a single Cu adatom on Cu(100) with Ir in a quarter of its top layer was studied in RPBE (remark: not checked against measurements; the adatom is partly embedded, or the surface buckles under it; the added element's arrangement is assumed), where its minimum activation energy for surface diffusion by hopping equals 0.357 eV.